[PBEsol] TiWN2 [P-6m2], (0001)-plane biaxial strain: -1% (remark: doubtful: the average over energy may be far from the value at the Fermi level itself, and can even change the other way): D(E) averaged from about 0.2 eV below to about 0.2 eV above EF = 0.438 states/eV per atom
[LDA] ThBi2 [P4/nmm] (remark: doubtful): D(E) averaged from about 0.2 eV below to about 0.2 eV above EF = 0.442 states/eV per atom
[r2SCAN] W2Mo [Fmmm], +0.75% uniaxial strain along [010]: D(E) averaged from about 0.2 eV below to about 0.2 eV above EF = 0.440 states/eV per atom, Fermi velocity averaged over the Fermi surface = 7.986 10⁵ m/s, strain energy = 1.160 meV/atom, uniaxial normal stress (compression negative) = 3.104 GPa
[LAK] BaAl4 [I4/mmm], +1.5% strain applied along the [001] axis: D(E) averaged from about 0.2 eV below to about 0.2 eV above EF = 0.225 states/eV per atom
[PBEsol] PdSe [P6_3/mmc]: D(E) averaged from about 0.2 eV below to about 0.2 eV above EF = 0.462 states/eV per atom, Fermi velocity averaged over the Fermi surface = 4.915 10⁵ m/s, ΔE (vs. P42/m phase) = 24.28 meV/atom
[r2SCAN+rVV10] TaNbSe3 [P2_1/m], external pressure of 4 GPa: D(E) averaged from about 0.2 eV below to about 0.2 eV above EF = 0.380 states/eV per atom
[r2SCAN] B2 IrAl [Pm-3m] (remark: doubtful): D(E) averaged from about 0.2 eV below to about 0.2 eV above EF = 0.206 states/eV per atom
[PBE] RhCo3 [Pmm2], -1.5% strain applied along the [001] axis: D(E) averaged from about 0.2 eV below to about 0.2 eV above EF = 1.057 states/eV per atom, Fermi velocity averaged over the Fermi surface = 2.879 10⁵ m/s, spin polarization near the Fermi level = -37.96 %, maximum spin magnetic moment on a single atom = 1.788 Bohr magnetons, strain energy = 2.402 meV/atom, uniaxial normal stress (compression negative) = -4.232 GPa